Computed values

## fcc Ir (space group Fm-3m), -2.25% uniaxial strain along [111], other dimensions held
MGGAC results
product of resistivity and electron mean free path in the ab plane: 3.703 10⁻¹⁶ Ω m²
out-of-plane (c-axis) ρλ product: 3.839 10⁻¹⁶ Ω m²

## V$_2$ZnN (space group R$\bar{3}$m)
r2SCAN meta-GGA results
product of resistivity and electron mean free path in the ab plane: 12.64 10⁻¹⁶ Ω m²
out-of-plane (c-axis) ρλ product: 9.669 10⁻¹⁶ Ω m²

## NbVW (space group P3m1)
r2SCAN meta-GGA results
product of resistivity and electron mean free path in the ab plane: 5.898 10⁻¹⁶ Ω m²
out-of-plane (c-axis) ρλ product: 5.930 10⁻¹⁶ Ω m²

## fluorite-type CoSi2 (space group Fm-3m), +2% biaxial strain in the (001) plane
GGA-PBEsol results
product of resistivity and electron mean free path in the ab plane: 9.067 10⁻¹⁶ Ω m²
out-of-plane (c-axis) ρλ product: 10.03 10⁻¹⁶ Ω m²
energy relative to the unstrained structure: 7.347 meV/atom
average in-plane normal stress (+ tensile, − compressive): 4.667 GPa

## Ru$_2$Cu (space group I4/mmm)
GGA-PBEsol results
product of resistivity and electron mean free path in the ab plane: 5.501 10⁻¹⁶ Ω m²
out-of-plane (c-axis) ρλ product: 11.88 10⁻¹⁶ Ω m²

## Sc$_2$O (space group P$\bar{3}$m1)
GGA-PBEsol results
product of resistivity and electron mean free path in the ab plane: 12.36 10⁻¹⁶ Ω m²
out-of-plane (c-axis) ρλ product: 14.16 10⁻¹⁶ Ω m²

## Ta$_2$Ir (space group I4/mmm), at the lattice parameters of Zr$_2$Ir
r2SCAN meta-GGA results
product of resistivity and electron mean free path in the ab plane: 7.522 10⁻¹⁶ Ω m²
out-of-plane (c-axis) ρλ product: 10.95 10⁻¹⁶ Ω m²

## TiCoAl (space group I4mm), ε_[001] = -1.5%, uniaxial
r2SCAN+rVV10 results
product of resistivity and electron mean free path in the ab plane: 12.30 10⁻¹⁶ Ω m²
out-of-plane (c-axis) ρλ product: 14.21 10⁻¹⁶ Ω m²
energy relative to the unstrained structure: 1.122 meV/atom
applied uniaxial stress (σ > 0 for tension): -1.657 GPa

## Y$_2$ZrZn (space group P4mm), at the lattice parameters of Sc$_2$ZrZn
GGA-PBEsol results
product of resistivity and electron mean free path in the ab plane: 9.995 10⁻¹⁶ Ω m²
out-of-plane (c-axis) ρλ product: 19.06 10⁻¹⁶ Ω m²

## Au2Ag (space group I4/mmm), on the lattice of Au2In
GGA-PBEsol results
product of resistivity and electron mean free path in the ab plane: 10.93 10⁻¹⁶ Ω m²
out-of-plane (c-axis) ρλ product: 9.816 10⁻¹⁶ Ω m²

## ZnAgCu (space group I4mm)
r2SCAN meta-GGA results
product of resistivity and electron mean free path in the ab plane: 7.755 10⁻¹⁶ Ω m²
out-of-plane (c-axis) ρλ product: 9.419 10⁻¹⁶ Ω m²

## Be$_2$Ta (space group P6/mmm), at the lattice parameters of Be$_2$Zr
r2SCAN meta-GGA results
product of resistivity and electron mean free path in the ab plane: 19.31 10⁻¹⁶ Ω m²
out-of-plane (c-axis) ρλ product: 7.792 10⁻¹⁶ Ω m²

## GeAs (space group I4mm)
r2SCAN+rVV10 results
product of resistivity and electron mean free path in the ab plane: 8.256 10⁻¹⁶ Ω m²
out-of-plane (c-axis) ρλ product: 75.75 10⁻¹⁶ Ω m²

## InCu$_3$O$_2$ (space group R$\bar{3}$m)
GGA-PBEsol results
product of resistivity and electron mean free path in the ab plane: 73.68 10⁻¹⁶ Ω m²
out-of-plane (c-axis) ρλ product: 174.0 10⁻¹⁶ Ω m²
polycrystalline Poisson's ratio ν (Hill average): 0.419
longitudinal wave speed c$_L$ in a polycrystal: 3.417 km s⁻¹
polycrystalline shear wave velocity: 1.272 km s⁻¹
θ$_D$^el: 172.8 K

## alpha-TiAu
r2SCAN meta-GGA results
product of resistivity and electron mean free path in the ab plane: 11.32 10⁻¹⁶ Ω m²
out-of-plane (c-axis) ρλ product: 27.28 10⁻¹⁶ Ω m²

## Ti$_3$MoNi$_2$ (space group P4/mmm)
GGA-PBEsol results
product of resistivity and electron mean free path in the ab plane: 6.958 10⁻¹⁶ Ω m²
out-of-plane (c-axis) ρλ product: 13.93 10⁻¹⁶ Ω m²
polycrystalline Poisson's ratio ν (Hill average): 0.369
longitudinal wave speed c$_L$ in a polycrystal: 5.783 km s⁻¹
polycrystalline shear wave velocity: 2.631 km s⁻¹
θ$_D$^el: 367.6 K